DFT results

- mono-Cl-terminated Si(111), one Cl per top-layer Si, etch step (*Si)3SiCl + H2O(g) + H2O(g) → (*Si)3Si(OH) + HCl(g) + H2O(g) (H2O replacing Cl, with a second H2O as the proton's relay), 1.15 nm² cell: r²SCAN+rVV10 ZPE correction to E_a (from the adsorbed state) 0.03 eV, ΔZPE of the transition state relative to the separated reactants 0.16 eV, zero-point energy correction to the co-adsorption energy of the reactant pair before reaction 0.13 eV, ΔZPE of reaction (separated reactants → separated products) -0.07 eV